Ir [Fm3̄m, No. 225], substrate-free layer, 1.09 nm thick, parallel to the (110) plane, 8 atomic layers, with 9.5 Cl atoms/nm² adsorbed in an ordered layer on the top face, 300 K, current along [1-10] / PBEsol + non-self-consistent spin-orbit coupling on rescaled r2SCAN geometries (remark: not checked against measurements; functionals differ widely on its moments; the adsorbed atoms are so close that they probably repel and overlap; for the clean film: a lower magnetic state may have been missed) / ballistic conductance relative to the clean film along the same crystal direction 1.00